Q: What does r2SCAN+SOC give for the (110) surface of Ta2NbWC4 (space group P4mm) (11.1 Å film)?
A: The work function is 3.8 eV.